When a (11-20) film of MgTi3O6 (about 8 Å thick (on the ordered crystal's own axes)) is calculated with r2SCAN, the conduction band minimum below the vacuum level is 3.89 eV.
When a (100) slab of Mg$_2$Cd$_3$S$_3$Se$_2$ (No. 44) (8.3 Å film) is calculated with r2SCAN, the conduction band minimum below the vacuum level is 3.84 eV.
When a 2D sheet of LaPtI (No. 164) (1 layer) is calculated with HISS, the conduction band minimum below the vacuum level is 3.92 eV.
We ran mBEEF on the (11-20) surface of CdGeTeO6 (P312) (7.6 Å film) and found that its conduction band minimum below the vacuum level is 6.53 eV.
We ran HSEsol on a cadmium atom occupying a zinc lattice site (CdZn) in a sheet of ZnPS$_3$ (1 in 6) and found that its conduction band minimum below the vacuum level is 3.27 eV.
When the (11-20) surface of In2Al3P5 (R3m) (8.0 Å film) is calculated with optB88-vdW, the conduction band minimum below the vacuum level is 4.24 eV.
When a neutral Mo-on-Se antisite (site 3 of 4) in a sheet of WMo3Se4Te4 (72-atom cell) is calculated with rMS-RPBEl (remark: doubtful), the conduction band minimum below the vacuum level is 4.28 eV.
When the (11-20) surface of Rb2KAt3 (P-3m1) (5.2 Å film) is calculated with HSE06, the conduction band minimum below the vacuum level is 1.89 eV.
We ran rSCAN on a (10$\bar{1}$1) slab of SrMg$_2$As$_2$ (No. 164) (10.1 Å film) and found that its conduction band minimum below the vacuum level is 2.22 eV.
When a (010) slab of double perovskite Ca$_2$ScOsO$_6$ (8.4 Å film) is calculated with HISS (remark: not the ground state), the conduction band minimum below the vacuum level is 3.61 eV.
We ran HISS on a (100) slab of Rb$_2$AgAuH$_6$ (No. 139) (11.7 Å film) and found that its conduction band minimum below the vacuum level is 1.78 eV.
When a (110) slab of aluminium orthovanadate (No. 63) (9.1 Å film) is calculated with PBEsol, the conduction band minimum below the vacuum level is 6.56 eV.